DFT results

Se-substitutional Si in freestanding ML GaSe | dielectric-dependent range-separated hybrid r²SCAN | most stable charge with Fermi level in mid gap 0.00 e | highest stable charge 1 e | lowest stable charge -2 e
single Zr atom adsorbed on a suspended 2H-MoSe$_2$ monolayer | HSE06 | most stable charge with Fermi level in mid gap 1 e | highest stable charge 2 e | lowest stable charge 0.00 e
adatom of Cl on free-standing monolayer ZrNCl (β) | r²SCAN+rVV10 (remark: a further charge may be stable) | most stable charge with Fermi level in mid gap 0.00 e
Pt-substitutional Mn in freestanding ML 1T-PtSe$_2$ | rev-vdW-DF2 | most stable charge with Fermi level in mid gap 0.00 e